Computed values

## AlAu (space group Pnma)
r2SCAN+rVV10 results
density: 10.89 g cm⁻³
energy relative to competing phases: -2 meV per atom
energy of cohesion: 4.16 eV per atom
DOS at E_F: 0.23 per eV per atom
lab value: AlAu (monoclinic B31, P21/m): density = 10.7 g/cm³